Calculated properties

| Compound | Space group | Method | ΔHf [eV atom⁻¹] |
|---|---|---|---|
| Ca3PbSe4 | Pmmm | PBEsol | -1.66 |